Calculated properties

We ran PBEsol on rescaled r2SCAN geometries on a free-standing 1.06 nm diameter [010] nanowire of RhSi in Pnma (20 atoms per repeat, as Rh10Si10, 300 K, current along the wire) (remark: not checked against measurements; partly reconstructed from the ideal cut) and found that its ballistic conductance (Fermi level shifted by -0.2 eV) is 5.68 G₀, its ballistic conductance (Fermi level shifted by -0.1 eV) is 5.80 G₀, its ballistic conductance (Fermi level shifted by +0.1 eV) is 5.94 G₀ and its ballistic conductance (Fermi level shifted by +0.2 eV) is 5.84 G₀.
We ran r2SCAN+rVV10//rev-vdW-DF2 on the step HI* + Cl* → HCl* + I* on Ru(0001) with a preadsorbed Cl coverage of 7.9 nm⁻² (1.02 nm² surface supercell) (remark: the same calculation in rev-vdW-DF2 missed its lab check on clean surfaces' barriers; the barrier may be too high, as the path starts above the reactants' lowest state) and found that its reverse activation barrier from the separately adsorbed products is 1.31 eV.
When the Sn_Si–Pt_Si complex in c-silicon (total magnetization (μB): 0 for q = +2, 1 for q = +1) is calculated with HSE06 (remark: such barriers missed their lab check, and real ones can be far lower), the Marcus capture barrier (electron capture at charge +2) is 1.70 eV, the classical capture barrier from the configuration-coordinate curves (hole capture at charge +1) is 0.02 eV and the Marcus capture barrier (hole capture at charge +1) is 0.02 eV.
When rhombohedral tetratin triphosphide in R-3m, #166 (crystal structure from r2SCAN) is calculated with LAK, the product ρλ of resistivity and mean free path (constant mean free path, along a) is 18.4 ×10⁻¹⁶ Ω m², the product ρλ of resistivity and mean free path (constant mean free path, along c) is 33.6 ×10⁻¹⁶ Ω m² and the product ρλ of resistivity and mean free path (constant mean free path, from the conductivity's mean over directions) is 21.7 ×10⁻¹⁶ Ω m².
We ran ωB97M-V on the gas-phase reaction cyclo[CH2CH2CH2CH2CH2CH2] → cyclo[CH2CH2CH2CH2CHCH] + H2 and found that its magnitude of the transition state's imaginary frequency is 1927 cm-1, its C-H distance in the transition state (breaking bond) is 1.576 Å and its H-H distance in the transition state (forming bond) is 0.973 Å.
We ran PBE0-D3(BJ)//ωB97X-D3(BJ) on the electron-impact fragmentation of C₂F₅Cl gas into the positive ion CF₂Cl⁺ and the negative ion CF₃⁻ (parent molecule: chloropentafluoroethane) (remark: not checked against measurements) and found that its thermochemical threshold energy at 0 K is 10.75 eV.
When GaN, layered hexagonal, buckling suppressed by constraint, Gd dopant on 8.33% of cation sites (in-plane lattice fixed to that of wurtzite (0001) at -1% biaxial strain, one Ga₄₄Gd₄N₄₈ special quasirandom structure) is calculated with r2SCAN+rVV10, the mean Bader charge of Ga is 1.67 e, the mean Bader charge of Gd is 1.92 e and the mean Bader charge of N is -1.69 e.
We ran r2SCAN on an O atom (bonded to 1 In, 1 Ga and 1 Zn; 2.46 Å from the defect) at an O vacancy holding two H (charge +2; as one H on metal and a hydroxyl; the missing O was bonded to 1 In, 1 Ga and 1 Zn; nearest metals In at 2.0 Å, Ga at 2.0 Å, Zn at 2.5 Å, Zn at 2.9 Å and Ga at 2.9 Å) in amorphous InGaZnO₄ quenched at 3 K/ps (remark: such values missed their lab check; a learned potential made the glass) and found that its quadrupole coupling C_Q of ¹⁷O is 3.93 MHz and its field-gradient asymmetry η is 0.39.
When interstitial O at the Σ75 (3 -4 0)/(2 -11 10) 52.2° asymmetric grain boundary in CsCl-type NiAl (site ranked 45 of 141 by stability with a machine-learned interatomic potential (1 = most stable), 0.81 solute atoms/nm²) is calculated with PBEsol + Landauer transport (remark: the same calculation in r2SCAN missed its lab check on pure metals' clean boundaries; may not be converged), the specific resistance added to the clean boundary's is 0.066 fΩ m², the specific resistance is 0.755 fΩ m², the mean electron reflection probability (incident from the (3 -4 0) grain) is 43.6 %, the mean electron reflection probability (incident from the (2 -11 10) grain) is 44.0 % and the Landauer conductance per area is 0.5807 ×10¹⁵ S/m².
When As_Ga at the (0001) I2 stacking fault in hexagonal gallium nitride in P6₃mc, #186 (net charge 0 e) is calculated with PBEsol on r2SCAN geometries (remark: not checked against measurements), the segregation energy (on the site nearest the fault plane, negative if bound) is -0.068 eV.
We ran RPBE//rev-vdW-DF2 on the reaction Ta(CO)3* → Ta(CO)2* + CO* on Si-terminated TaSi2(10-12) (remark: this method puts whole depositions too far uphill) and found that its reaction energy (each species adsorbed separately) is 0.01 eV.
We ran B3LYP-D4/C-PCM with no outer waters on [Ni(C₂O₄)(OH)(H₂O)₃]⁻ in aqueous solution (octahedral, triplet, ligand bound by 2 carboxyl O; ligand, in any protonation state: oxalate) and found that its O-H bond length of the most positive H is 0.971 Å, its zero-point energy is 291.2 kJ/mol and its coordination number of Ni is 6.
When adsorbed Co(CO)₃(NO) on alpha-quartz SiO₂(0001), 9.7 geminal SiOH/nm² (molecular adsorbate, areal density 0.70 nm⁻²) is calculated with RPBE-D3//r2SCAN+rVV10 (remark: the same calculation in r2SCAN+rVV10 missed its lab check), the adsorption energy (negative if bound) is -0.39 eV.
When the Clᵢ defect in hexagonal tantalum nitride in P-62m, #189 (lowest-energy site, Cl kicks out N and occupies its site, Cl coordinated by 5 Ta and 3 N, host N displaced off-lattice, Cl referenced to HCl with H₂ as by-product) is calculated with r2SCAN (remark: not checked against measurements; the small cell strains the interstitial, raising its energy), the solution energy (without zero-point energy) is 7.61 eV and the solution energy (with zero-point energy) is 7.64 eV.
We ran ωB97M-V//ωB97X-D3(BJ) on gaseous ZrCl2(dmp) (name: dichloro(3-dimethylaminopropyl)zirconium) (remark: not checked against measurements) and found that its adiabatic electron affinity is 0.45 eV.
When MoNCl₄* → MoNCl₃* + Cl* on the Mo/N-terminated β-Mo₂N(001) surface is calculated with r2SCAN+rVV10//rev-vdW-DF2 (remark: the same calculation in rev-vdW-DF2 missed its lab check), the activation barrier from the adsorbed reactant is 0.73 eV.
We ran rev-vdW-DF2 on c-[C(CCH₃)CHCHCHCH] adsorbed on CoSi₂(111) with Si termination (remark: this method missed its lab check) and found that its formation energy (against CH4(g) and H2(g)) is 7.38 eV.
When an N atom (in C4H13HfN2; bonded to 2 C and Hf, and to Hf of the surface) of the adsorbed product of the step O-Hf(NMe2)3* → O-HfH(NMe2)2* + MeN=CH2 (earlier: Hf(NMe2)4 binds at O-H and loses NMe2 as HNMe2) on hydroxylated monoclinic HfO2(-111), with 2.3 terminal OH and 2.3 bridging OH per nm² (coverage 0.76 per nm²) is calculated with PBEsol ΔSCF on r2SCAN+rVV10 geometries (remark: its lab check passed, but had no case like this; the product may have lower forms), the core-level N 1s binding energy (from the vacuum level of the adsorbate-free surface, calibrated to one measured line) is 403.25 eV.
When the initial uptake of tetrakis(dimethylamido)hafnium after the inhibitor benzaldehyde (100 Pa; a layer with a one-molecule gap in each cell wherever it stays) on clean ruthenium (0001) versus OH-terminated amorphous HfO₂ (6.7 OH/nm²) (precursor pressure of 10 Pa) is calculated with transition-state theory on r2SCAN+rVV10 (no better than guessing on published processes) (remark: this method missed its lab check on sticking probabilities; first steps on ideal surfaces, not a film's selectivity; one patch of a glass that a learned potential made; the limits are for a further step that takes 1 s or no time; this approach missed its lab check on selectivity; uptake on Ru(0001) is rough), the lower limit of log10 of the uptake rate on Ru(0001) over that on HfO2 (250 °C) is -3.7, the lower limit of log10 of the uptake rate on Ru(0001) over that on HfO2 (350 °C) is -6.6, the upper limit of log10 of the uptake rate on Ru(0001) over that on HfO2 (250 °C) is -1.0 and the upper limit of log10 of the uptake rate on Ru(0001) over that on HfO2 (350 °C) is -2.5.
We ran HSE06 ΔSCF on an O atom (bonded to 1 H at 0.97 Å and 2 Hf at 2.18 to 2.25 Å; bonded to the added H; 1.2 Å into the amorphous HfO2 from the interface) at an O vacancy with added H (charge +3; 0.3 Å into the amorphous HfO2 from the interface) in a stack of amorphous HfO₂ film on amorphous In₃GaZn₂O₈ (remark: atoms' shifts narrowly missed their lab check; one small model of the interface; includes a wider rearrangement of the stack; atoms move off their sites; the passivant doesn't stay bonded at the defect) and found that its core-level O 1s binding-energy shift (relative to the same atom without the defect) is 2.63 eV.
We ran r2SCAN on HSE06 geometries on the Hᵢ–O_C complex in 4H-silicon carbide in P6₃mc, #186 (4H polytype, charge 0, spin 1/2, on the quasi-cubic site of C, about C1 symmetry, nucleus: H with 2 Si at 1.55 to 1.74 Å, part of the defect, 1.74 Å from the atom with the most spin) (remark: this charge is never the stable one) and found that its isotropic ¹H hyperfine coupling a is -66.8 MHz, its axial ¹H hyperfine coupling b (A∥ = a + 2b) is 18.4 MHz and its net spin on the atom (in its Voronoi cell) is 0.083 electrons.
When tetragonal (P42/nmc) ZrO2 with Zn on 3.12% of the cation sites and compensating vacancies on 1.56% of the O sites (clamped to the polar phase's (111) plane at +2% biaxial strain, in its own lowest orientation, one quasi-random Zr31ZnO63 cell) is calculated with r2SCAN (remark: not checked against measurements; the tetragonal cell is distorted, and is tetragonal only on average), the mean optical permittivity is 4.96.
When an O atom (bonded to 2 In and 2 Ga; 3.32 Å from the defect) at an O vacancy holding two H (charge 0; as two H on metals; the missing O was bonded to 3 In and 1 Ga; nearest metals Ga at 1.9 Å, In at 2.2 Å, In at 2.3 Å, In at 2.5 Å and In at 3.4 Å) in amorphous indium-gallium oxide (2:1 In:Ga) is calculated with LAK on r2SCAN geometries (remark: such values missed their lab check; a learned potential made the glass), the quadrupole coupling C_Q of ¹⁷O is 3.49 MHz.
We ran r2SCAN on HSE06 geometries on B on Si's site next to C on Si's site in beta-Si3N4 in P63/m (charge 0, spin 1/2, about C1 symmetry, nucleus: N with 2 Si at 1.72 Å, with the most spin) and found that its quadrupole coupling eQVzz/h of ¹⁴N is 4.91 MHz and its net spin on the atom (in its Voronoi cell) is 0.753 electrons.
When the Cᵢ defect in cubic niobium in Im-3m, #229 (minimum-energy position, 6 Nb around C, diamond as the C source) is calculated with r2SCAN (remark: this method missed its lab check on heats of solution), the solution energy (without zero-point energy) is -1.09 eV.
When an O vacancy in amorphous In-Ga-Zn oxide (In:Ga:Zn = 1:1:4) (mean over samples) is calculated with r2SCAN (remark: a learned potential made the glass; not checked against measurements), the long-range migration barrier from the deepest site (charge +2) is 1.42 eV.
When Si-Cl cleavage by H2O(l) in SiCl₂(OH)-Cl (microsolvated by 3 additional waters, in pure water, associative channel) is calculated with ωB97M-V/C-PCM//B3LYP-D4 (remark: this method missed its lab check), the Gibbs energy barrier at 25 °C (largest rise from the reactants or any minimum reached first) is 35.6 kJ/mol and the log10 of the Eyring rate per bond in s⁻¹ (25 °C, in pure water) is 6.6.
We ran RPBE ΔSCF on r2SCAN+rVV10 geometries on a C atom (bonded to 3 H and O) of intact adsorbed MeOH on adsorbate-free Ir(111) (at a coverage of 0.98/nm²) (remark: not checked against measurements) and found that its core-level C 1s binding-energy shift (relative to C bonded to 3 H and O in gaseous MeOH, after adding the adsorbate-free surface's work function) is -1.12 eV.
We ran LAK on LiGe in I41/amd (r2SCAN structure) and found that its product ρλ of resistivity and mean free path (constant mean free path, along a) is 17.1 ×10⁻¹⁶ Ω m², its product ρλ of resistivity and mean free path (constant mean free path, along c) is 21.1 ×10⁻¹⁶ Ω m² and its product ρλ of resistivity and mean free path (constant mean free path, from the conductivity's mean over directions) is 18.2 ×10⁻¹⁶ Ω m².
We ran r2SCAN on interstitial Au in amorphous As₂Se₃ (charge q = -1, EF − E_VBM = Eg/2, mean of the per-cell minimum-energy sites) (remark: not checked against measurements; a learned potential made the glass; the guest binds to a flaw of the glass in some cells) and found that its solution energy (against bulk Au) is 0.05 eV and its solution energy (against a free Au atom) is -3.37 eV.
We ran ωB97M(2)//PBE0-D3(BJ) on the gas-phase reaction SiMe3(CH2tBu) → SiMe3 + CH2tBu and found that its bond dissociation enthalpy at 298 K is 374.5 kJ/mol.
We ran harmonic transition-state theory on r2SCAN+rVV10//rev-vdW-DF2 on Co(CH₃)Cl* → CoCl* + CH₃* on Al/Co-terminated CoAl(110) (remark: the same calculation in rev-vdW-DF2 missed its lab check on barriers; the energy of spin polarization is rev-vdW-DF2's; the program warned about an electronic state; may be too high, as its change with spin is borrowed; the slab's lower magnetic state isn't used) and found that its log10 of the backward rate constant in s⁻¹ (300 °C, per site at unit coverages) is 6.4.